First-principles data

Task: estimate the r2SCAN meta-GGA result for an O atom (bonded to 1 In, 1 Ga and 1 Zn; 3.04 Å from the defect) at interstitial H (charge -1; as H on metal; nearest metals In at 1.8 Å, Zn at 1.9 Å, Zn at 2.1 Å, Zn at 2.3 Å and In at 3.2 Å) in a-InGaZnO4 model prepared by cooling at 3 K/ps (remark: not checked against measurements; a learned potential made the glass; usually not the lowest form at this charge; includes a lasting rearrangement of the glass; without the cell's charged background, about 0.2 eV higher per unit of positive charge; with the core hole its sign may differ).
Answer: initial-state O 1s binding-energy shift (relative to its element's mean in the defect-free film) -0.64 eV and initial-state O 1s binding-energy shift (relative to the same atom without the defect) -0.35 eV